formula, space group, case, theory, remark, result
Na₃GaB₄O₉(001) surface, No. 11, "GaO-terminated, with 2 O beneath", r²SCAN, -, ESS − EV (filled surface states) 1.63 eV; onset of empty surface states below the bulk CB edge 0.38 eV; mean of the two principal surface stresses (tension positive) -0.8 N/m
LiNbO3-type nickel titanium trioxide(112̄0) surface, -, "O-terminated, with O and O beneath", r²SCAN+U, -, ESS − EV (filled surface states) 0.40 eV; mean of the two principal surface stresses (tension positive) 0.7 N/m
Rb2V3O8, P4bm, "(100) surface, ending in O over Rb", r²SCAN+U, -, ESS − EV (filled surface states) 0.22 eV; mean of the two principal surface stresses (tension positive) 0.9 N/m
zinc borate phosphate(010) surface, No. 8, "terminated by half a layer of Zn, with BO₂ beneath", r²SCAN, -, ESS − EV (filled surface states) 0.59 eV; mean of the two principal surface stresses (tension positive) -0.7 N/m
ordered Cd₀.₇₅Zn₀.₂₅O(010) surface, No. 31, "O-terminated, with CdZnO beneath", r²SCAN, -, ESS − EV (filled surface states) 0.27 eV; mean of the two principal surface stresses (tension positive) -1.2 N/m
X1-gadolinium orthosilicate(100) surface, -, "O-terminated, with Gd, O and SiO beneath", r²SCAN, -, ESS − EV (filled surface states) 0.51 eV; mean of the two principal surface stresses (tension positive) 1.3 N/m
InTa₃O₉(102) surface, No. 11, "terminated by 2 O, with O beneath", r²SCAN, -, ESS − EV (filled surface states) 0.59 eV; onset of empty surface states below the bulk CB edge 0.27 eV; mean of the two principal surface stresses (tension positive) 0.9 N/m
nickel ultraphosphate(010) surface, No. 14, "O-terminated, with O and O beneath", r²SCAN+U, -, ESS − EV (filled surface states) 0.68 eV; onset of empty surface states below the bulk CB edge 1.28 eV; mean of the two principal surface stresses (tension positive) 0.2 N/m
Cu₂MoO₅(101̄) surface, No. 12, "O-terminated, with O beneath", r²SCAN, -, ESS − EV (filled surface states) 0.14 eV; mean of the two principal surface stresses (tension positive) 0.0 N/m
cubic tin(IV) oxide(110) surface, No. 205, "O-terminated, with Sn₂O₂ beneath", r²SCAN, -, ESS − EV (filled surface states) 0.75 eV; mean of the two principal surface stresses (tension positive) 2.0 N/m
cupric hydrogen phosphate(101̄1) surface, No. 148, "CuHO₂-terminated, with O and O beneath", r²SCAN, -, ESS − EV (filled surface states) 0.32 eV; onset of empty surface states below the bulk CB edge 0.65 eV; mean of the two principal surface stresses (tension positive) 0.4 N/m
ZrVO4, P2/c, "(001) surface, ending in O over O and ZrV", r²SCAN+U, -, ESS − EV (filled surface states) 0.24 eV; mean of the two principal surface stresses (tension positive) 3.9 N/m
Ca₂Hf₃O₈(311̄) surface, No. 12, "O-terminated, with O and HfO beneath", r²SCAN, -, ESS − EV (filled surface states) 0.42 eV; mean of the two principal surface stresses (tension positive) 0.9 N/m
ordered Ga₁.₅Al₀.₅O₃(011̄2) surface, No. 148, "terminated by 2 O, with GaAl, 2 O and 2 Ga beneath", r²SCAN, -, ESS − EV (filled surface states) 0.84 eV; onset of empty surface states below the bulk CB edge 0.29 eV; mean of the two principal surface stresses (tension positive) 0.8 N/m
Ba(ClO₄)₂·3H₂O(112̄2) surface, No. 176, "O-terminated, with half a layer of H and 2 O beneath", r²SCAN, -, ESS − EV (filled surface states) 0.34 eV; mean of the two principal surface stresses (tension positive) 0.3 N/m
BaLaCuS₃(001) surface, No. 62, "Ba-terminated, with S beneath", r²SCAN, -, ESS − EV (filled surface states) 0.16 eV; mean of the two principal surface stresses (tension positive) 0.4 N/m
Sr₄Hf₃O₁₀(100) surface, No. 139, "Sr₄Hf₃O₁₀-terminated, with Sr₄Hf₃O₁₀ beneath", r²SCAN, -, ESS − EV (filled surface states) 0.42 eV; onset of empty surface states below the bulk CB edge 0.62 eV; mean of the two principal surface stresses (tension positive) 1.6 N/m
CaMgB₁₄(110) surface, No. 74, "terminated by half a layer of Mg, with 2 B beneath", r²SCAN, -, ESS − EV (filled surface states) 0.79 eV; onset of empty surface states below the bulk CB edge 0.32 eV; mean of the two principal surface stresses (tension positive) 0.6 N/m
Ti(AsO₄)F(111) surface, No. 15, "O-terminated, with F and AsO beneath", r²SCAN, -, ESS − EV (filled surface states) 1.08 eV; mean of the two principal surface stresses (tension positive) 1.1 N/m
CoGeTe(100) surface, No. 61, "Ge-terminated, with Te beneath", r²SCAN, -, ESS − EV (filled surface states) 0.18 eV; mean of the two principal surface stresses (tension positive) -0.4 N/m
PrAl3(BO3)4, C2/c, "(11-1) surface, ending in 2 O over O, Al, O and B3O2", r²SCAN, 4f levels left out, ESS − EV (filled surface states) 0.64 eV; mean of the two principal surface stresses (tension positive) 2.8 N/m
Nd3CuSnS7, P63, "(11-20) surface, ending in half a plane of Cu2Sn2S2 over 2 S", r²SCAN, 4f levels left out, ESS − EV (filled surface states) 0.46 eV; mean of the two principal surface stresses (tension positive) 0.4 N/m
Ag7PS6, P213, "(100) surface, ending in AgS (out of Ag2S) over Ag (out of Ag2S), Ag, Ag, 4 S, Ag, S, Ag, Ag, 2 P, Ag, Ag, S, Ag, 4 S, Ag, Ag, Ag2S and Ag2S", r²SCAN, -, ESS − EV (filled surface states) 0.17 eV; mean of the two principal surface stresses (tension positive) -0.2 N/m
Sr2Sn(OH)8, P21/c, "(100) surface, ending in H (out of OH) over O, H, O (out of OH) and Sr", r²SCAN, -, ESS − EV (filled surface states) 0.74 eV; mean of the two principal surface stresses (tension positive) 0.2 N/m
CaSnO2S, P4mm, "(110) surface, ending in half a plane of O over CaSnS", r²SCAN, -, ESS − EV (filled surface states) 0.48 eV; mean of the two principal surface stresses (tension positive) -0.3 N/m
double perovskite Sr₂YbSbO₆(101̄) surface, -, "O-terminated, with O and O beneath", r²SCAN, -, ESS − EV (filled surface states) 0.21 eV; mean of the two principal surface stresses (tension positive) 1.1 N/m
potassium hexafluoroiridate(V), No. 148, "(022̄1) surface, F-terminated, with half a layer of K and F beneath", r²SCAN, -, ESS − EV (filled surface states) 0.33 eV; mean of the two principal surface stresses (tension positive) 0.1 N/m
Cu2NiO3, Pmmn, "(100) surface, ending in Cu2NiO3 over Cu2NiO3", r²SCAN+U, -, ESS − EV (filled surface states) 0.19 eV; onset of empty surface states below the bulk CB edge 0.55 eV; mean of the two principal surface stresses (tension positive) 2.3 N/m
In₆IrO₁₂(101̄1) surface, No. 148, "InO₂-terminated, with In beneath", r²SCAN, -, ESS − EV (filled surface states) 0.11 eV; mean of the two principal surface stresses (tension positive) -0.8 N/m
delafossite SmCuO₂(011̄5) surface, -, "terminated by half a layer of SmO₂, with Cu beneath", r²SCAN, 4f levels left out, ESS − EV (filled surface states) 0.55 eV; onset of empty surface states below the bulk CB edge 0.73 eV; mean of the two principal surface stresses (tension positive) 1.1 N/m
Ba₄HfRu₃O₁₂(101̄1) surface, No. 166, "terminated by half a layer of Hf, with Ba beneath", r²SCAN, -, ESS − EV (filled surface states) 0.27 eV; mean of the two principal surface stresses (tension positive) 0.5 N/m
Na4P4O8N4H4·2H2O, C2/c, "(100) surface, ending in half a plane of Na2H2 over O", r²SCAN, -, ESS − EV (filled surface states) 0.15 eV; mean of the two principal surface stresses (tension positive) 0.5 N/m